crystal	symmetry	case	method	remark	theoretical electronic band gap [eV]	experiment
Y₂H₂SeS₃	No. 6	-	HSE06+D3	-	2.96	-
Ta₂NbCN₂	No. 40	-	HISS+SOC	-	0.00	-
ZnO	R3m	-	PBEsol+D3(BJ)	-	0.68	ZnO (P63mc): band gap 3.34 eV
Na2YInI6	R3	-	r2SCAN+rVV10+SOC	-	2.59	-
In₇N₃As₃Sb	No. 44	-0.8% strain applied along the [001] axis	rMS-RPBEl	-	0.00	-
10H-silicon carbide	No. 156	+1% strain applied along the [0001] axis	HSE06	-	2.89	unstrained SiC (phase not stated): band gap 2.3 eV (298 K, one of two polymorphs)
TiMoP	Pmmn	-	rVV10	-	0.00	-
L12 FePt₃	No. 221	(001) plane strained biaxially by -1.6%	r2SCAN+rVV10	not the ground state	0.00	-